Computed values

An F atom (bonded to Ta; accepting an H bond from O; one of 3 alike) of intact adsorbed TaF5 on hydroxyl-covered monoclinic HfO<sub>2</sub>(-111) with OH densities of 2.3 nm⁻² (terminal) and 2.3 nm⁻² (bridging) (coverage 0.76 per nm²) was studied in r2SCAN+rVV10 (remark: partly dissociated, with a bond stretched by over 18%; a bond of the surface opens), where its bond length F-Ta equals 1.91 Å, its hydrogen-bond length from H to its acceptor (accepted from O) equals 2.05 Å and its height above the adsorbate-free surface's top heavy atom equals 1.7 Å.